crystal & symmetry & experiment & method & result \\
\hline
Zn2GeO4 & P4122 & Zn2GeO4 (hexagonal, R-3): density = 4.82 g/cm³ & r2SCAN & ρ_calc 6.11 g/cm^3; decomposition energy (negative if stable) -29 meV/atom; energy of cohesion 4.35 eV atom⁻¹ \\
TbFeSi2 & Cmcm & - & r2SCAN & ρ_calc 6.70 g/cm^3; decomposition energy (negative if stable) 22 meV/atom; DOS at E_F 0.29 per eV per atom \\
Sc16MnAl47 & I4/mmm & - & PBEsol & ρ_calc 3.15 g/cm^3; decomposition energy (negative if stable) 8 meV/atom; DOS at E_F 0.35 per eV per atom \\
Ba2SbH & R-3m & - & r2SCAN+rVV10 & ρ_calc 5.05 g/cm^3; decomposition energy (negative if stable) 202 meV/atom; energy of cohesion 3.32 eV atom⁻¹ \\
PrFeGe3 & I4mm & - & r2SCAN & ρ_calc 7.29 g/cm^3; decomposition energy (negative if stable) 56 meV/atom; DOS at E_F 0.30 per eV per atom \\
Cd2ZnS3 & Cc & - & r2SCAN+rVV10 & ρ_calc 4.66 g/cm^3; decomposition energy (negative if stable) 8 meV/atom; energy of cohesion 3.10 eV atom⁻¹ \\
FeCo3Ni3 & R3m & - & r2SCAN & ρ_calc 8.95 g/cm^3; decomposition energy (negative if stable) 89 meV/atom; DOS at E_F 0.90 per eV per atom \\
Ti3SnN2 & P63/mmc & - & r2SCAN & ρ_calc 6.37 g/cm^3; decomposition energy (negative if stable) 34 meV/atom; energy of cohesion 5.87 eV atom⁻¹; DOS at E_F 0.57 per eV per atom \\
Sc8VN6 & R-3 & - & r2SCAN+rVV10 & ρ_calc 4.01 g/cm^3; decomposition energy (negative if stable) 122 meV/atom; energy of cohesion 6.19 eV atom⁻¹; DOS at E_F 0.20 per eV per atom \\
Ta2SeS2 & P21/m & - & r2SCAN & ρ_calc 8.86 g/cm^3; decomposition energy (negative if stable) 28 meV/atom; energy of cohesion 5.94 eV atom⁻¹; DOS at E_F 0.41 per eV per atom \\
LiMgPdGa & F-43m & - & r2SCAN & ρ_calc 5.73 g/cm^3; decomposition energy (negative if stable) -7 meV/atom; energy of cohesion 3.12 eV atom⁻¹; DOS at E_F 0.31 per eV per atom \\
ordered Zr0.5Ti1.5Sb & I4mm & - & r2SCAN & ρ_calc 6.68 g/cm^3; decomposition energy (negative if stable) 23 meV/atom; energy of cohesion 4.74 eV atom⁻¹; DOS at E_F 0.67 per eV per atom \\